First-principles data

compound  space group  system  functional  result
Fe₂Co₃Pt₃Ni₄  P-1  -  PBEsol+DMFT  max. long-lived d moment (PM state) 2.602 μ_B; maximum equal-time d-shell moment 2.817 μ_B
La2Zn7Ga  P-4m2  neutral La vacancy, 30-atom cell  r2SCAN+SOC  DOS near EF (about ±0.4 eV) 0.496 states/eV per atom